Calculated properties

[RhCl6]³⁻ in aqueous solution, octahedral, spin multiplicity 1
functional: ωB97M-V/SMD//B3LYP-D4 with 12 explicit outer waters
total outer-water charge (IAO): -0.65 e

step NbI5* + H* → NbI4* + HI* on NbSi2(10-12) with Si termination
functional: harmonic transition-state theory on rev-vdW-DF2
remark: this method missed its lab check on barriers; the surface itself rearranges; further bonds break past the saddle
base-10 logarithm of the per-site reverse rate constant in s⁻¹ at 300 °C and unit coverages: 3.3

amorphous InGaZnO4, Zn atom (neighbours O at 1.95, 1.99, 2.04 and 2.09 Å; nearest metal Ga at 2.78 Å; 2.13 Å from the defect) at an O vacancy (charge +2; the missing O was bonded to 1 Ga and 3 Zn; nearest metals Zn at 2.1 Å, Zn at 2.6 Å, Zn at 2.7 Å, Ga at 2.9 Å and In at 3.5 Å)
functional: LAK on r²SCAN geometries
remark: such values missed their lab check; a learned potential made the glass
nuclear quadrupole coupling constant C_Q of ⁶⁷Zn: 22.3 MHz
quadrupole asymmetry parameter η: 0.32

tetragonal tungsten disilicide (I4/mmm), vacancy-mediated migration of Sn, on the Si sublattice, in a pair with one Si vacancy
functional: PBEsol on r²SCAN geometries
remark: not checked against measurements; activation energies built on it missed their lab check
migration barrier within the (001) plane: 0.89 eV
upper bound on the migration barrier for three-dimensional diffusion: 1.70 eV
highest saddle-point energy for solute jumps, relative to the most stable solute–vacancy pair: 0.58 eV

isolated neutral Ca–Ru atom pair, lowest-energy spin-unrestricted solution found
functional: scalar-relativistic r²SCAN
number of spin-up minus spin-down electrons with the atoms 0.6 Å apart: 0.00
number of spin-up minus spin-down electrons with the atoms 0.7 Å apart: 0.00
number of spin-up minus spin-down electrons with the atoms 0.8 Å apart: 0.00
number of spin-up minus spin-down electrons with the atoms 0.9 Å apart: 0.00
number of spin-up minus spin-down electrons with the atoms 1 Å apart: 0.00
number of spin-up minus spin-down electrons with the atoms 1.1 Å apart: 0.00

diamond cubic silicon (Fd-3m), Zn–C complex (Zn_Si–C_Si), total spin moment of 2 μB in the 0 charge state and 1 μB in the -1 charge state
functional: r2SCAN meta-GGA
remark: the spin is unsure; depends on the cell's size
offset ΔQ of the potential energy curve minima for charge states 0 and -1: 1.18 amu^½ Å
maximum atomic displacement between charge states 0 and -1: 0.07 Å

P42/nmc-phase HfO2 whose cation sites are 12.5% Y and whose O sites are 3.12% vacant, the vacancies compensating the dopant, 0% biaxial strain relative to the polar phase's (111) plane, lowest-energy orientation for this phase, one Hf28Y4O62 SQS cell
functional: HSE06 on r²SCAN+rVV10 geometries
remark: not checked against measurements; the tetragonal cell is distorted, and is tetragonal only on average
calculated energy gap (counting any defect levels): 6.0 eV

the reaction CH2NC(CH3)NC* → CHNC(CH3)NC* + H* on Ni(111)
functional: rev-vdW-DF2
remark: this method missed its lab check
forward activation barrier from the adsorbed reactant: 0.50 eV